First-principles data

RhZnSb (space group F-43m), (110) surface, 4.3 Å film / r2SCAN / surface energy: 0.96 J m-2
Ag2PO4 (space group Fddd), (001) surface, 11.8 Å film / LDA (remark: doubtful: it includes the strain energy of another functional's geometry) / surface energy: 0.95 J m-2